Q: What does PET-OMat give for UPt2GaSi in P4/nmm (temperature: 1200)?
A: The average coefficient of linear thermal expansion between 300 K and 1200 K from MD simulations using a universal machine-learning potential is 16.9 10⁻⁶/K and the α_max − α_min among the a, b and c axes (300 K to 1200 K, uMLIP-MD) is 59.1 10⁻⁶/K.

Task: estimate the PET-OMat, by classical dynamics result for U4BeSi3 in Pmm2 (temperature: 1200).
Answer: average coefficient of linear thermal expansion between 300 K and 1200 K from MD simulations using a universal machine-learning potential 10.9 10⁻⁶/K

Q: What does PET-MAD give for Hf3Ti2Pt3C in P6_3/mcm (temperature: 1200)?
A: The average coefficient of linear thermal expansion between 300 K and 1200 K from MD simulations using a universal machine-learning potential is 10.1 10⁻⁶/K and the α_max − α_min among the a, b and c axes (300 K to 1200 K, uMLIP-MD) is 21.5 10⁻⁶/K.